First-principles data

Ba3C6NF2 [R3m]
functional: r2SCAN
555 nm reflectivity contrast between light polarizations: 10 points

MgZr2N3 [Cmmm]
functional: r2SCAN
555 nm reflectivity contrast between light polarizations: 14 points

La3Mg2P2S2 [R-3m]
functional: r2SCAN+rVV10
555 nm reflectivity contrast between light polarizations: 2 points

Al6N5 [P3m1]
functional: r2SCAN
555 nm reflectivity contrast between light polarizations: 23 points

LiZrSe2 [Fd-3m]
functional: r2SCAN
555 nm reflectivity contrast between light polarizations: 0 points

CaLaC4 [P4/mmm]
functional: r2SCAN
555 nm reflectivity contrast between light polarizations: 11 points

TmCuAsO [P4/nmm]
functional: r2SCAN
555 nm reflectivity contrast between light polarizations: 13 points

KSnS2 [R-3m]
functional: r2SCAN
555 nm reflectivity contrast between light polarizations: 2 points

Ti2Nb2W3Si4N13 [P3m1], wavelength: 555, thickness: 200
functional: PBEsol
555 nm reflectivity contrast between light polarizations: 1 points

SrCaNi2H6 [P4/mmm]
functional: r2SCAN
555 nm reflectivity contrast between light polarizations: 1 points

ScTi4Si2N8 [R-3m]
functional: r2SCAN
555 nm reflectivity contrast between light polarizations: 1 points

CaHfZrN3 [P3m1], wavelength: 555, thickness: 200
functional: PBEsol
555 nm reflectivity contrast between light polarizations: 3 points

Sr3FeVReO9 [P4mm], wavelength: 555, thickness: 200
functional: r2SCAN
555 nm reflectivity contrast between light polarizations: 1 points

Rb12BaSn5I12 [P3m1], wavelength: 555, thickness: 200
functional: r2SCAN
555 nm reflectivity contrast between light polarizations: 2 points

Y3N2S [P-3m1]
functional: r2SCAN
555 nm reflectivity contrast between light polarizations: 16 points

La4Mg2P3S2 [P-3m1]
functional: r2SCAN+rVV10
555 nm reflectivity contrast between light polarizations: 2 points

Ca3Sc2S5 [C2/m]
functional: r2SCAN
555 nm reflectivity contrast between light polarizations: 7 points

Li2Ca6Sc4O11 [R3m], wavelength: 555, thickness: 200
functional: r2SCAN
555 nm reflectivity contrast between light polarizations: 4 points

Li4MgHf15N20 [P4/m]
functional: r2SCAN
555 nm reflectivity contrast between light polarizations: 0 points

Ca8FeGe [P4/nmm], wavelength: 555, thickness: 10
functional: r2SCAN
555 nm reflectivity contrast between light polarizations: 4 points

KMo4O6 [P4/mbm]
functional: r2SCAN
555 nm reflectivity contrast between light polarizations: 11 points

Ga6N5 [P3m1]
functional: r2SCAN
555 nm reflectivity contrast between light polarizations: 21 points

Cu2In6O5Br5 [Immm]
functional: r2SCAN
555 nm reflectivity contrast between light polarizations: 27 points

Ti7O8N3 [C2/m]
functional: r2SCAN
555 nm reflectivity contrast between light polarizations: 5 points

Ba4Bi3TeO12 [R-3]
functional: r2SCAN+rVV10
555 nm reflectivity contrast between light polarizations: 4 points

K2GeH2 [P-1]
functional: r2SCAN
555 nm reflectivity contrast between light polarizations: 28 points

Cu24MgAl7S32 [Cm]
functional: r2SCAN
555 nm reflectivity contrast between light polarizations: 1 points

ZnIn5O8 [F-43m]
functional: r2SCAN+rVV10
555 nm reflectivity contrast between light polarizations: 0 points

Ge4O7F [Imm2]
functional: r2SCAN
555 nm reflectivity contrast between light polarizations: 2 points

Tb5P2S3 [Immm]
functional: r2SCAN
555 nm reflectivity contrast between light polarizations: 5 points

Mg8Ti3NbCO7N4 [P3m1]
functional: r2SCAN
555 nm reflectivity contrast between light polarizations: 1 points

MgTi2O4 [R3m], wavelength: 555, thickness: 200
functional: r2SCAN
555 nm reflectivity contrast between light polarizations: 45 points